InGa2AlO6 (space group Cm), -1.6% biaxial strain in the (001) plane / PBE+D4 (remark: doubtful) / hole eff. mass (directional harmonic avg.) 4.936 m_e